DFT results

ScGaO3 [R-3] | PBEsol | D_calc 4.721 g/cc | mean NN distance 1.948 Å | a 5.175 Å | lattice parameter c 14.80 Å | Ga–neighbour distance averaged over the 3 closest atoms 1.908 Å | Sc–neighbour distance averaged over the 3 closest atoms 2.109 Å